Calculated properties

Formula; Method; Remark; Static dielectric constant
a-Hf–Al–O (29.4 at.% Hf, 4.8 at.% Al and 65.9 at.% O); r²SCAN; a learned potential made the glass; 17.547
amorphous As32Sn13Se55; r²SCAN; a learned potential made the glass; 17.147
a-Al–Ti–Te–O (27.3 at.% Al, 5.7 at.% Ti, 4.9 at.% Te and 62.1 at.% O); r²SCAN; a learned potential made the glass; 11.686
a-Ta–W–O (16.5 at.% Ta, 10.6 at.% W and 72.9 at.% O); r²SCAN; a learned potential made the glass; 17.277
a-Sn–Al–In–O (16.5 at.% Sn, 10.3 at.% Al, 9.9 at.% In and 63.3 at.% O); r²SCAN; a learned potential made the glass; 12.915
a-Al–Ge–O (27.3 at.% Al, 10.6 at.% Ge and 62.1 at.% O); r²SCAN; a learned potential made the glass; 8.793
amorphous Zr47Mg30Ti23 oxide; r²SCAN; a learned potential made the glass; 19.792
a-Si–Al–Y–O (23.9 at.% Si, 7 at.% Al, 4.2 at.% Y and 64.8 at.% O); r²SCAN; a learned potential made the glass; 5.636
a-GeSbS (atomic ratio Ge:Sb:S = 27:33:40); r²SCAN; a learned potential made the glass; 24.992
a-Si–Mg–O–N (37.3 at.% Si, 5.1 at.% Mg, 13.2 at.% O and 44.3 at.% N); r²SCAN; a learned potential made the glass; 8.516
a-GeSe (atomic ratio Ge:Se = 14:86); r²SCAN; a learned potential made the glass; 7.892
a-B₃C₂ (1.971 g/cm3); r²SCAN; a learned potential made the glass; 13.670
a-Zn–In–Si–O (22.5 at.% Zn, 14.3 at.% In, 6.5 at.% Si and 56.8 at.% O); r²SCAN; a learned potential made the glass; 13.036
a-Ta–W–O (23.5 at.% Ta, 4.5 at.% W and 72.1 at.% O); r²SCAN; a learned potential made the glass; 18.370
a-Sn₂₇.₆In₆.₉O₆₅.₅; r²SCAN; a learned potential made the glass; 14.348
a-GeSbTeS (atomic ratio Ge:Sb:Te:S = 20:5:27:48); r2SCAN+rVV10; a learned potential made the glass; 12.6